Computed values

β′-MoO3 (P21/c), +1% biaxial strain in the (001) plane by GGA-PBEsol => first-shell O bond distance (max.) 1.916 Å, out-of-plane strain ε$_{⊥}$ for the (001) orientation -0.141 %
silver carbonate (P2$_{1}$/m), under uniaxial strain of -2.4% in the [010] direction by r²SCAN => first-shell O bond distance (max.) 1.303 Å, mean ε$_{trans}$ 0.927 %
Zr$_{2}$SrBaO$_{6}$ (Amm2), (100)-plane biaxial strain: +2.4% by GGA-PBE => first-shell O bond distance (max.) 2.235 Å, out-of-plane strain ε$_{⊥}$ for the (100) orientation -1.308 %
alpha-PbO2-type tin dioxide (Pbcn), (010)-plane biaxial strain: -2% by GGA-PBEsol => first-shell O bond distance (max.) 2.116 Å, out-of-plane strain ε$_{⊥}$ for the (010) orientation 2.099 %
HfZr3O8 (Amm2), at 5 GPa by GGA-PBE => first-shell O bond distance (max.) 2.080 Å, relative volume variation -2.805 %
Co$_{3}$LiNa$_{2}$O$_{6}$ (C2/m), (001)-plane biaxial strain: +3% by GGA-PBE => first-shell O bond distance (max.) 1.997 Å, out-of-plane strain ε$_{⊥}$ for the (001) orientation -2.562 %
Bi2TiAlO6 (Amm2), -2% uniaxial strain along [010] by GGA-PBEsol => first-shell O bond distance (max.) 2.269 Å, mean ε$_{trans}$ 0.546 %
Al$_{2}$GaInO$_{6}$ (Cm), under uniaxial strain of +0.5% in the [100] direction by GGA-PBE => first-shell O bond distance (max.) 1.979 Å, mean ε$_{trans}$ -0.166 %
GeSi$_{2}$O$_{6}$ (C2), under uniaxial strain of -1% in the [100] direction by GGA-PBE => first-shell O bond distance (max.) 1.769 Å, mean ε$_{trans}$ 0.189 %
WSnO$_{5}$ (Pmc2$_{1}$), under uniaxial strain of +1% in the [001] direction by r²SCAN => first-shell O bond distance (max.) 1.975 Å, mean ε$_{trans}$ -0.098 %
Zr$_{2}$LaKO$_{6}$ (Pmma) by GGA-PBE => first-shell O bond distance (max.) 2.391 Å
PZT 50/50 (Pmm2), (100)-plane biaxial strain: +1% by GGA-PBEsol => first-shell O bond distance (max.) 2.120 Å, out-of-plane strain ε$_{⊥}$ for the (100) orientation -0.761 %
BaPbZr2O6 (Pmm2), +1.5% biaxial strain in the (100) plane by GGA-PBEsol => first-shell O bond distance (max.) 2.263 Å, out-of-plane strain ε$_{⊥}$ for the (100) orientation -0.940 %
W3MoO12 (Pmm2), +1.6% uniaxial strain along [010] by GGA-PBE => first-shell O bond distance (max.) 1.919 Å, mean ε$_{trans}$ -0.617 %
Sn$_{2}$MgO$_{5}$ (Cmcm), under uniaxial strain of +2% in the [010] direction by GGA-PBEsol => first-shell O bond distance (max.) 2.246 Å, mean ε$_{trans}$ -0.565 %
silica (P1), (001)-plane biaxial strain: +2% by GGA-PBEsol => first-shell O bond distance (max.) 1.650 Å, out-of-plane strain ε$_{⊥}$ for the (001) orientation -1.962 %
ferroelectric orthorhombic zirconia, (100)-plane biaxial strain: -1% by GGA-PBEsol => first-shell O bond distance (max.) 2.235 Å, out-of-plane strain ε$_{⊥}$ for the (100) orientation 0.731 %
BaCaO6Ti2 (Imm2) by GGA-PBEsol => first-shell O bond distance (max.) 1.971 Å
beta-TaNO, (001)-plane biaxial strain: -3% by GGA-PBE => first-shell O bond distance (max.) 2.207 Å, out-of-plane strain ε$_{⊥}$ for the (001) orientation 2.452 %
ordered Hf$_{0.5}$Zr$_{0.5}$O$_{2}$ (Cmmm), under uniaxial strain of -1.6% in the [001] direction by GGA-PBEsol => first-shell O bond distance (max.) 2.105 Å, mean ε$_{trans}$ 0.537 %
VTiO$_{4}$ (Pmc2$_{1}$), (001)-plane biaxial strain: +1% by GGA-PBE => first-shell O bond distance (max.) 1.981 Å, out-of-plane strain ε$_{⊥}$ for the (001) orientation -0.612 %
ordered Mg$_{0.25}$Zn$_{0.75}$O (Amm2) by GGA-PBE => first-shell O bond distance (max.) 2.049 Å
ordered Ge$_{0.5}$Si$_{0.5}$O$_{2}$ (C2), (001)-plane biaxial strain: +0.75% by GGA-PBE => first-shell O bond distance (max.) 1.757 Å, out-of-plane strain ε$_{⊥}$ for the (001) orientation -0.135 %
NbTaO$_{5}$ (Pmm2), under uniaxial strain of -0.5% in the [001] direction by GGA-PBE => first-shell O bond distance (max.) 2.173 Å, mean ε$_{trans}$ 0.182 %